First-principles data

With r²SCAN+rVV10, we obtain for bis(2,4-dimethylpentadienyl)ruthenium adsorbed on bare cubic TaN(100), distorted (1.54 nm² cell) (remark: not checked against measurements; includes a rearrangement of the surface; its electronic state is in doubt; the adsorbed molecule has a nearly broken bond; the ideal slab's distortion is peculiar to this cell) an adsorption energy of the intact molecule, negative when bound of -4.67 eV.
With HSE06-D3(BJ)//r²SCAN+rVV10, we obtain for bis(ethylcyclopentadienyl)ruthenium adsorbed on beta-Si3N4 (0001) with 6.0 OH and 6.0 NH groups per nm² (1.50 nm² cell) (remark: not checked against measurements; the slab has a lower form) an adsorption energy of the intact molecule, negative when bound of -0.95 eV.
With rev-vdW-DF2//r²SCAN+rVV10, we obtain for MoOCl4 adsorbed on a full inhibitor layer of aniline (bound by aniline + OH* → C6H6N* + H2O; 4.5 per nm²) on amorphous Al2O3 with 7.2 OH/nm² (1.11 nm² cell) (remark: not checked against measurements; one patch of a glass that a learned potential made; the adsorbed precursor is ionized, so this holds only at about one per cell; the slab has a lower form) an adsorption energy of the intact molecule, negative when bound of -0.67 eV.
Calculations on dichlorobis(cyclopentadienyl)hafnium adsorbed on a full inhibitor layer of butanethiol (bound by BuSH → C4H9S* + ½ H2; 5.7 per nm²), less one molecule per cell, on bare Ru(0001) (1.57 nm² cell) with r²SCAN+rVV10 (remark: not checked against measurements) yield an adsorption energy of the intact molecule, negative when bound of -0.61 eV.
Calculations on (diisopropylamino)silane adsorbed on amorphous SiO2 with 4.1 OH per nm² (1.45 nm² cell) with HSE06-D3(BJ)//r²SCAN+rVV10 (remark: not checked against measurements; one patch of a glass that a learned potential made; the reference surface relaxed to a lower form; the slab has a lower form) yield an adsorption energy of the intact molecule, negative when bound of -1.13 eV.
With rev-vdW-DF2//r²SCAN+rVV10, we obtain for SiH2I2 adsorbed on a full inhibitor layer of aniline (bound by aniline → C6H6N* + ½ H2; 5.4 per nm²) on Cu(111) (clean surface) (1.48 nm² cell) (remark: not checked against measurements) an adsorption energy of the intact molecule, negative when bound of -0.30 eV.
With r²SCAN+rVV10, we obtain for tetrakis(dimethylamido)hafnium adsorbed on a full inhibitor layer of trimethoxy(propyl)silane (bound by Si(nPr)(OMe)3 + H* → SiC5H13O2* + CH4O; 2.3 per nm²) on hydroxylated monoclinic ZrO2(-111), with 4.5 bridging OH per nm² (1.33 nm² cell) (remark: not checked against measurements; includes a rearrangement of the surface) an adsorption energy of the intact molecule, negative when bound of -0.67 eV.
Calculations on tetrakis(dimethylamido)hafnium adsorbed on bare Pt(111) (1.07 nm² cell) with rev-vdW-DF2//r²SCAN+rVV10 (remark: this method missed its lab check on desorption; its electronic state is in doubt) yield an adsorption energy of the intact molecule, negative when bound of -3.48 eV.